Formula; Symmetry; System; Method; Remark; Result
tetragonal Ru2Al3; I4/mmm; gallium impurity atoms dissolved, rich limits from the elemental reference phases or the onset of spontaneous vacancy formation, neglecting secondary compound phases; r2SCAN; "this method missed its lab check; this route is in doubt"; "equilibrium activation energy of diffusion by Ru vacancies, from its most stable site (Ru-rich) 8.04 eV; equilibrium activation energy of diffusion by Al vacancies, from its most stable site (Ru-rich) 2.89 eV; equilibrium activation energy of diffusion by Ru vacancies, from its most stable site (Al-rich) 3.66 eV; equilibrium activation energy of diffusion by Al vacancies, from its most stable site (Al-rich) 4.89 eV"
periclase (magnesium monoxide); -; vacancy–B complex (V_Mg–B_Mg), charge 0, spin 1/2, about Cs symmetry, nucleus: O with 5 Mg at 2.02 to 2.07 Å, 3.06 Å from the atom with the most spin, mean of 2 alike; r2SCAN on HSE06 geometries; "HSE06, which gave the structure, may spread the hole too far; in a test radical the isotropic part was over 25% off the all-electron value"; "isotropic ¹⁷O hyperfine coupling a -8.12 MHz; axial ¹⁷O hyperfine coupling b (A∥ = a + 2b) -10.9 MHz"
GaN (P63mc) with Pb on 6.25% of the Ga sites (2.7×10²¹ cm⁻³); -; periodic array of neutral dopants, at the undoped r2SCAN lattice, no spin-orbit coupling; LAK on r2SCAN geometries; "not checked against measurements; its carriers are neither clearly free nor bound"; "mean energy of the minority-spin Pb s level in the conduction band (above the valence band edge) 3.38 eV; bottom of the minority-spin Pb s level in the conduction band (above the valence band edge) 3.11 eV; top of the minority-spin Pb s level in the conduction band (above the valence band edge) 3.65 eV; filling of the minority-spin Pb s level in the conduction band 0.0 %; share on Pb of the minority-spin Pb s level in the conduction band 32 %"
O vacancy with 2 neighboring O replaced by 2 N, near the a-Al2O3/a-SiO2 interface; -; within non-crystalline Al2O3, 0.6 Å from interface no. 1; HSE06; one site in one model; "net spin moment (charge state -1) 1 μB; largest Hirshfeld spin of one atom, on Si (charge state -1) 0.60 μB"
gas-phase ligand exchange Sc(MeCp)3 + AlCl3 → Sc(MeCp)2Cl + Al(MeCp)Cl2; -; -; ωB97X-D3(BJ); -; "Sc-C distance (reacting bond in the first reactant) 2.50 Å; Sc-C Mayer bond order (reacting bond in the first reactant) 1.63; Hirshfeld charge on the Sc in the first reactant 0.42 e; Al-Cl distance (reacting bond in the second reactant) 2.07 Å; Al-Cl Mayer bond order (reacting bond in the second reactant) 1.27; Hirshfeld charge on the Al in the second reactant 0.54 e"
wurtzite GaN; P63mc; Ca on Ga's site next to Mn on Ga's site, net spin 4 μB at charge -1 and 5 μB at charge -2; r2SCAN; "the pair isn't bound at some charges; such values missed their lab check"; emission width at 0 K (hole capture at charge -2) 0.42 eV
amorphous InGaZnO4 with a low mass density of 5.53 g cm⁻³; -; "Zn atom (bonded to 5 O; 3.84 Å from the defect) at two interstitial H from a split H2 (charge 0; as one H on metal and a hydroxyl; the metals nearest to either H are Zn at 1.6 Å, Ga at 2.4 Å, Zn at 2.5 Å, Ga at 2.6 Å and Zn at 2.7 Å)"; r2SCAN; "such values missed their lab check; a learned potential made the glass"; "quadrupole coupling C_Q of ⁶⁷Zn -20.6 MHz; field-gradient asymmetry η 0.30"
amorphous Ga2O3; -; "Ga atom (bonded to 4 O; 3.06 Å from the defect) at interstitial H (charge +1; as a hydroxyl; nearest metals Ga at 2.4 Å, Ga at 2.5 Å, Ga at 3.0 Å, Ga at 3.1 Å and Ga at 3.2 Å)"; HSE06 on r2SCAN geometries; "such values missed their lab check; a learned potential made the glass"; quadrupole coupling C_Q of ⁷¹Ga -15.6 MHz
4H-SiC(000-1) with one H per top C atom, after an uptake of 12.2 H nm⁻²; -; removal of one surface atom as SiH3(g), 0.98 nm² surface cell; HSE06//r2SCAN+rVV10; "not checked against measurements; a rebuilt layer, which a real surface needn't reach; an upper bound; on the hexagonally stacked one of this polytype's two terraces"; removal energy (at the easiest site found, with any ligands taken from the surface) 3.19 eV
a 6-layer stack of WSe2 in AbA BcB CaC BcB CaC BcB stacking; -; sites lettered from the bottom, anions in capitals; rev-vdW-DF2 with spin-orbit coupling; not checked against measurements; "mean electrostatic potential at layer 2's atoms minus layer 1's (from the bottom) -42.5 mV; mean electrostatic potential at layer 3's atoms minus layer 2's (from the bottom) -50.9 mV; mean electrostatic potential at layer 4's atoms minus layer 3's (from the bottom) 49.3 mV; mean electrostatic potential at layer 5's atoms minus layer 4's (from the bottom) -49.5 mV; mean electrostatic potential at layer 6's atoms minus layer 5's (from the bottom) 40.4 mV"
Mg at the Ru/TiN coincidence phase boundary, (0001) plane of Ru against the N-terminated (111) plane of TiN; -; one solute per 1.01 nm² of interface, lattice-matched at 16:13 surface cells with a 13.9° twist, mismatch strain of 0.3% and 0.3% taken up by TiN; PBEsol; "the same calculation in r2SCAN missed its lab check; an idealized interface, with no sites tried inside the TiN"; Rice-Wang change in the work of separation per solute atom (negative if embrittling) (solute on the Ru fracture surface) 0.39 eV
a free-standing (100) film of 6 cation layers cut from polar orthorhombic (Pca21) ZrO2; -; polar axis c, bare; one-shot HSE06 on r2SCAN+rVV10 orbitals and geometries; "not checked against measurements; it may have no barrier to the lower form; only metastable"; "surface energy (mean of both faces) 1.37 J/m²; energy relative to the bulk monoclinic (P21/c) phase 429.8 meV per cation"
complex of one oxygen vacancy and 2 hydrogen atoms near the a-La2O3/a-HfO2 interface; -; within non-crystalline HfO2, 0.5 Å from interface no. 1; r2SCAN; "one site in one model; this method missed its lab check"; "O-H bond length (charge state +2) 0.970 Å; harmonic O-H stretch wavenumber (charge state +2) 3675 cm-1; anharmonic O-H stretch wavenumber (charge state +2) 3493 cm-1; harmonic O-D stretch wavenumber (charge state +2) 2675 cm-1; anharmonic O-D stretch wavenumber (charge state +2) 2578 cm-1"
reaction MoCp(CO)2(NO)* → Mo(cyclo[CCHCHCHCH])(CO)2(NO)* + H* on Mo(110) precovered with 9.1 CO per nm²; -; surface cell area 1.75 nm²; optB88-vdW//rev-vdW-DF2; "the same calculation in rev-vdW-DF2 missed its lab check on clean surfaces' barriers; the barrier may be too high, as the path starts above the reactants' lowest state; the layer rearranges into a higher form than its reference, and a lower one may exist"; energy of the transition state less that on the clean surface, both relative to the gas 1.90 eV
rhombohedral LaAlO3; R-3c; Ca on La's site next to Hf on Al's site, charge 0, atom: O with 1 Al at 1.84 Å, 1 Hf at 2.00 Å, 1 Ca at 2.49 Å and 3 La at 2.75 to 3.07 Å, 2.0 Å from the defect; r2SCAN; -; "Bader charge of O (ground state) -1.46 e; change in the Bader charge of O (from the perfect crystal) 0.09 e"
Zn diffusion along the coincidence interface of Rh(111) with Ti-terminated TiN(111); -; matched at 16:13 surface cells, rotated by 13.9°, TiN strained by -0.4% and -0.4%; PBEsol; "the same calculation in r2SCAN missed its lab check; an idealized interface; metastable, as the host can rebuild around the defect"; energy of the pair of substitutional Zn and a vacancy on Rh sites above the most stable state of Zn there 1.48 eV